PBE+D3(BJ) run on BiSbSTe2 in R3m, #160 finished: E_form = -0.21 eV per atom
rev-vdW-DF2 run on WNbSe2Te2 in P-6m2, #187, Cr substitutional on W, 1 in 4 (remark: doubtful) finished: average DOS within approximately ±0.4 eV of the Fermi level = 0.498 states/eV per atom, spin polarization near EF = -4.35 %